Computed values

Within PET-OMat-S (machine-learned potential), MgZnPI (P3m1) (+1.6% biaxial strain in the (0001) plane, other dimensions held) is found to have a lowest optical phonon at the zone centre (negative if imaginary) of 41.88 cm⁻¹.
Within PBE+D3(BJ), hafnium ditelluride (HfTe2) (P-3m1, No. 164) is found to have a lowest optical phonon at the zone centre (negative if imaginary) of 103.8 cm⁻¹.
cubic magnesium stannide (at a pressure of 2 GPa) was studied in LDA, where its lowest optical phonon at the zone centre (negative if imaginary) equals 210.3 cm⁻¹.
lanthanum yttrium sulfide (LaYS3) (P3m1, No. 156) (uniaxially strained by +0.5% along [11-20]) was studied in MACE-MPA-0+D3(BJ) (machine-learned potential), where its lowest optical phonon at the zone centre (negative if imaginary) equals 73.83 cm⁻¹.
Within r²SCAN, CrMoO6 (P4mm, No. 99) is found to have a lowest optical phonon at the zone centre (negative if imaginary) of -941.9 cm⁻¹.
aluminum niobate (AlNbO4) (P-4m2, No. 115) was studied in AM05, where its lowest optical phonon at the zone centre (negative if imaginary) equals 24.40 cm⁻¹.
brookite TiO2 (Pbca) (+3% biaxial strain in the (100) plane) was studied in rigid-ion Morse (force field), where its lowest optical phonon at the zone centre (negative if imaginary) equals 140.5 cm⁻¹.
Rh2O3 (R-3c) was studied in r²SCAN+D3(BJ), where its lowest optical phonon at the zone centre (negative if imaginary) equals 202.0 cm⁻¹.
Within PET-MAD-S 1.6 (machine-learned potential), Ga3As2Sb (P3m1, No. 156) is found to have a lowest optical phonon at the zone centre (negative if imaginary) of 50.69 cm⁻¹.
Nb3VCN3 (Pmm2) was studied in PET-OMAD-S (machine-learned potential), where its lowest optical phonon at the zone centre (negative if imaginary) equals -109.2 cm⁻¹.
Within GFN1-xTB (tight binding), Pb2SeTe (R-3m, No. 166) is found to have a lowest optical phonon at the zone centre (negative if imaginary) of -38.69 cm⁻¹.
Within r²SCAN+rVV10, InGaSeTe (P-3m1, No. 164) (+1% biaxial strain parallel to (0001)) is found to have a lowest optical phonon at the zone centre (negative if imaginary) of 18.91 cm⁻¹.
A15 Nb3Pt (at a pressure of 8 GPa) was studied in PET-OMat-S (machine-learned potential), where its lowest optical phonon at the zone centre (negative if imaginary) equals 110.3 cm⁻¹.
Within MACE-MPA-0 (machine-learned potential), CuVTeSe (Pmm2, No. 25) (remark: doubtful: it relaxed to a cell whose proportions differ from the given one's by over 8%) is found to have a lowest optical phonon at the zone centre (negative if imaginary) of 44.72 cm⁻¹.
Within r²SCAN, AlB2-type hafnium diboride (P6/mmm, No. 191) (uniaxially strained by +1.6% along [0001]) is found to have a lowest optical phonon at the zone centre (negative if imaginary) of 436.5 cm⁻¹.
MgAlCH (P4/mmm, No. 123) (uniaxially strained by +0.75% along [110]) was studied in PBEsol, where its lowest optical phonon at the zone centre (negative if imaginary) equals 186.5 cm⁻¹.
Within PBE+D3(BJ), an atomically thin sheet of gallium telluride (GaTe) is found to have a lowest optical phonon at the zone centre (negative if imaginary) of 42.55 cm⁻¹.
2H-aluminum nitride (+2.4% (11-20) biaxial strain, out-of-plane dimension fixed) was studied in PBEsol, where its lowest optical phonon at the zone centre (negative if imaginary) equals 231.3 cm⁻¹.
Within SevenNet-0 (machine-learned potential), Cu2AlGaSe4 (P-3m1, No. 164) is found to have a lowest optical phonon at the zone centre (negative if imaginary) of 20.19 cm⁻¹.
Within SevenNet-0 (machine-learned potential), Co2PAs2Cl (P2_1, No. 4) is found to have a lowest optical phonon at the zone centre (negative if imaginary) of 81.73 cm⁻¹.
ZrPtSi (Pnma, No. 62) (+3% biaxial strain parallel to (001)) was studied in PBEsol, where its lowest optical phonon at the zone centre (negative if imaginary) equals 70.08 cm⁻¹.
HgCdS2 (P4/mmm, No. 123) was studied in PBE, where its lowest optical phonon at the zone centre (negative if imaginary) equals 46.07 cm⁻¹.
HfPtS4 (P2/m, No. 10) (uniaxially strained by -4.5% along [001]) was studied in PBE+D3(BJ), where its lowest optical phonon at the zone centre (negative if imaginary) equals -81.69 cm⁻¹.
An atomically thin sheet of tin disulfide (SnS2) (+1% uniaxial strain along the shortest lattice vector) was studied in MACE-MPA-0 (machine-learned potential), where its lowest optical phonon at the zone centre (negative if imaginary) equals 192.6 cm⁻¹.